formula	symmetry	case	theory	substitutional energy [eV]
Pd$_{3}$S	Cmcm	molybdenum atom occupying a palladium lattice site (10-fold site), 1 out of 24	r2SCAN	0.73